{"formula": "NbGa", "sg": "#65", "xc": "MS-B86bl", "electronic density of states near the Fermi level (within about 0.2 eV) [states/eV per atom]": 0.424, "average band velocity magnitude at EF [10⁵ m/s]": 5.519, "isotropically averaged Drude plasma energy [eV]": 5.627, "mean ρ0 × λ over crystal directions [10⁻¹⁶ Ω m²]": 10.58}